r²SCAN+rVV10 gives K₂DyCl₅ (Pnma) a B0 of 26 GPa.

HSE06 hybrid DFT gives Ni₁₆Ti₇SiO₃₂ (P-43m) a calculated band gap of 4.33 eV.

DFT (PBEsol) gives Ni₁₆Ti₇SbO₃₂ (P-43m) a B0 of 196 GPa.

Measurements on SnSe2 (P-3m1) find a formation enthalpy of -124.7 kJ/mol (298 K). rev-vdW-DF2 predicts that SnSe₂ (P2₁/c) has an E_form of -0.26 eV atom⁻¹.

HSE06 hybrid DFT predicts that Al₃₁WO₄₈ (R3) has a calculated band gap of 3.72 eV.

r2SCAN meta-GGA predicts that the (110) face of Ta₃Al (Cmcm) (remark: on (110), with the saddle 0.67 eV below the gas) has an energy barrier for dissociating gaseous H₂O on the surface (r²SCAN) of 0.00 eV.

r2SCAN meta-GGA gives the (10-12) surface of NaCu2S2 (P-3m1) a specific surface energy of 0.44 J/m2.

r²SCAN+rVV10 predicts that LuCoSn (Pnma) has a net magnetization of 0.00 μB per atom.

the study of a defect (r²SCAN+rVV10, against HSE06's band edges, with one trapped carrier's self-interaction removed) gives a Bi interstitial (Biᵢ) in PdSiSe₃ (C2/m) a defect formation enthalpy at mid-gap EF under the growth conditions most favourable to the defect of 1.64 eV and a midgap interstitial formation energy E_form relative to the elemental phase of 0.90 eV.

r2SCAN meta-GGA gives CaY₃Ag₄ (P4/mmm) a B0 of 63 GPa.

r2SCAN meta-GGA predicts that In₃GaAl₈P₁₂ (P1) has an atomic volume of 21.6 Å^3/atom.

r²SCAN+D4 gives SiSe₂ (P2₁/c) a calculated minimum direct band gap of 2.82 eV.